Task: estimate the r²SCAN result for the (10-12) surface plane of V5P3 [P63/mcm] (P termination above V).
Answer: isotropic surface stress f (tensile positive) 1.6 N/m

Q: What does r²SCAN give for the (100) surface plane of YSc [Pmma] (YSc termination above YSc)?
A: The isotropic surface stress f (tensile positive) is 0.8 N/m.

Task: estimate the r2SCAN+U+rVV10 result for the (101) surface of CoC8O4F4·4H2O [P-1] (ending in H (out of OH) over O (out of OH) and H).
Answer: isotropic surface stress f (tensile positive) 0.3 N/m

Q: What does r2SCAN+rVV10 give for the (110) surface plane of lutetium orthothiophosphate (LuPS4) [P21/c] (S termination above 2 S)?
A: The isotropic surface stress f (tensile positive) is -0.2 N/m.

Task: estimate the r²SCAN result for the (101) surface plane of Pt5AgSi [P4/mmm] (half a layer of Pt termination above Pt and Pt).
Answer: isotropic surface stress f (tensile positive) 1.3 N/m

Q: What does r2SCAN+rVV10 give for the (100) surface of MgHg2S3 [Imm2] (ending in MgHg2S3 over MgHg2S3)?
A: The isotropic surface stress f (tensile positive) is 0.2 N/m.

Task: estimate the r²SCAN result for the (001) surface plane of CaY2O4 [Pnma] (O termination above O and Ca).
Answer: isotropic surface stress f (tensile positive) 0.2 N/m

Task: estimate the r2SCAN+rVV10 result for the (010) surface plane of C10H12Br4N2Pb [C2/m] (half a layer of Br termination above 4 H).
Answer: isotropic surface stress f (tensile positive) -0.1 N/m

Q: What does r²SCAN give for the (10-1) surface of Bi5Ir2O12 [C2/m] (ending in 2 O over Bi)?
A: The isotropic surface stress f (tensile positive) is 0.4 N/m.

Task: estimate the r2SCAN+rVV10 result for the (110) surface plane of KAgSe [P4/nmm] (half a layer of Ag termination above KSe).
Answer: isotropic surface stress f (tensile positive) -0.2 N/m

Q: What does r²SCAN give for the (100) surface plane of strontium disulfide (SrS2) [I4/mcm] (S termination above Sr)?
A: The isotropic surface stress f (tensile positive) is 0.8 N/m.

Task: estimate the r²SCAN result for the (120) surface plane of Fe2Co13 [P-1] (Fe2Co13 termination above Fe2Co13).
Answer: isotropic surface stress f (tensile positive) 2.8 N/m

Q: What does r²SCAN give for the (100) surface plane of beta-TiFeH [Pmma] (half a layer of H termination above TiFe)?
A: The isotropic surface stress f (tensile positive) is 1.7 N/m.

Q: What does r²SCAN give for the (001) surface plane of CaCu [P21/m] (Ca termination above Cu)?
A: The isotropic surface stress f (tensile positive) is 0.9 N/m.

Q: What does r²SCAN give for the (001) surface of ErCd3 [Cmcm] (ending in ErCd3 over ErCd3)?
A: The isotropic surface stress f (tensile positive) is 1.9 N/m.

Task: estimate the r2SCAN+rVV10 result for the (40-1) surface plane of Nb2PdS6 [C2/m] (S termination above S, Nb, S and Pd).
Answer: isotropic surface stress f (tensile positive) 0.5 N/m

Task: estimate the r²SCAN result for the (100) surface plane of Ta11Ru [Immm] (Ta11Ru termination above Ta11Ru).
Answer: isotropic surface stress f (tensile positive) 3.0 N/m

Task: estimate the r2SCAN+rVV10 result for the (10-12) surface plane of SrAgBi [P63/mmc] (AgBi termination above 2 Sr).
Answer: isotropic surface stress f (tensile positive) 0.7 N/m

Q: What does r²SCAN give for the (001) surface plane of CePtZn [Pnma] (Ce termination above Pt)?
A: The isotropic surface stress f (tensile positive) is 1.2 N/m.

Q: What does r²SCAN give for the (100) surface of Zr2Pd3Cu [P4mm] (ending in half a plane of ZrPd2 over ZrPdCu)?
A: The isotropic surface stress f (tensile positive) is 1.1 N/m.

Q: What does r²SCAN give for the (10-11) surface plane of Sr2RhRuO6 [R-3] (half a layer of Rh termination above O)?
A: The isotropic surface stress f (tensile positive) is -1.2 N/m.

Q: What does r²SCAN give for the (110) surface plane of Sr6TaO8 [Fm-3m] (half a layer of Sr termination above 2 O)?
A: The isotropic surface stress f (tensile positive) is 0.9 N/m.

Q: What does r2SCAN+rVV10 give for the (100) surface plane of dibismuth triselenide (Bi2Se3) [P21/m] (Se termination above BiSe)?
A: The isotropic surface stress f (tensile positive) is 0.0 N/m.

Q: What does r²SCAN give for the (10-10) surface of Sr3Ru(CN)3 [P63/m] (ending in N over Sr)?
A: The isotropic surface stress f (tensile positive) is -0.1 N/m.

Q: What does r2SCAN+rVV10 give for the (001) surface plane of Y4InS2 [Cmcm] (half a layer of YIn termination above Y)?
A: The isotropic surface stress f (tensile positive) is 1.1 N/m.

Q: What does r²SCAN give for the (101) surface plane of SrAu3Al2 [Pnma] (Sr termination above 2 Au)?
A: The isotropic surface stress f (tensile positive) is 0.5 N/m.

Task: estimate the r²SCAN result for the (11-20) surface plane of Chevrel-phase DyMo6S8 (half a layer of S termination above half a layer of S and Mo).
Answer: isotropic surface stress f (tensile positive) 1.2 N/m

Q: What does r²SCAN give for the (010) surface plane of Bi2InS4 [Pbam] (S termination above Bi)?
A: The isotropic surface stress f (tensile positive) is 0.1 N/m.

Q: What does r²SCAN give for the (102) surface plane of FeCo3 [P4/mmm] (FeCo3 termination above FeCo3)?
A: The isotropic surface stress f (tensile positive) is 3.0 N/m.

Task: estimate the r²SCAN result for the (101) surface plane of ThCr2Si2-type LaCo2P2 [I4/mmm] (P termination above Co).
Answer: isotropic surface stress f (tensile positive) 1.0 N/m

Q: What does r²SCAN give for the (111) surface plane of rock-salt titanium(IV) carbide [Fm-3m] (half a layer of C termination above Ti)?
A: The isotropic surface stress f (tensile positive) is -3.3 N/m.

Task: estimate the r²SCAN result for the (01-18) surface plane of YRh4Ga2Al [R-3m] (Rh termination above YRh2Ga2Al).
Answer: isotropic surface stress f (tensile positive) 3.3 N/m